Calculations on CuCd2GaS4 (Pmn21) with r2SCAN meta-GGA yield a r2SCAN-calculated ε_inf of 6.42.

With r2SCAN meta-GGA, we obtain for neodymium zirconate (Nd2Zr2O7) (Fd-3m) a r2SCAN-calculated ε_inf of 4.44.

Calculations on Sr5Nb4O15 (P-3c1) with r2SCAN meta-GGA yield a r2SCAN-calculated ε_inf of 4.49.

With r2SCAN meta-GGA, we obtain for hexagonal perovskite Ba5Ta4O15 a r2SCAN-calculated ε_inf of 4.40.

Calculations on Pb2TeO5 (C2/c) with r2SCAN meta-GGA yield a r2SCAN-calculated ε_inf of 5.38.

With r2SCAN meta-GGA, we obtain for Sc2Zr5O13 (R3) a r2SCAN-calculated ε_inf of 4.89.

Calculations on ordered Ba0.5Ca0.5Ga2O4 (Imm2) with r2SCAN meta-GGA yield a r2SCAN-calculated ε_inf of 3.33.

Calculations on zinc-blende BeS (F-43m) with r2SCAN meta-GGA yield a r2SCAN-calculated ε_inf of 4.94.

Calculations on ThNiSn (F-43m) with r2SCAN meta-GGA yield a r2SCAN-calculated ε_inf of 25.58.

With r2SCAN meta-GGA, we obtain for Zn2TaN3 (Cmc21) a r2SCAN-calculated ε_inf of 6.35.

Calculations on Ba2CaP2 (Ibam) with r2SCAN meta-GGA yield a r2SCAN-calculated ε_inf of 7.08.

Calculations on Cs2WSe4 (Pnma) with r2SCAN meta-GGA yield a r2SCAN-calculated ε_inf of 4.40.

Calculations on CuCdAlTe3 (C2221) with r2SCAN meta-GGA yield a r2SCAN-calculated ε_inf of 8.20.

Calculations on Ca2Ti3O8 (C2/m) with r2SCAN meta-GGA yield a r2SCAN-calculated ε_inf of 4.45.

Calculations on Ba3Ge2B6O16 (P-1) with r2SCAN meta-GGA yield a r2SCAN-calculated ε_inf of 2.99.

With r2SCAN meta-GGA, we obtain for ordered AgIn0.5Ga0.5TeSe (C2) a r2SCAN-calculated ε_inf of 8.92.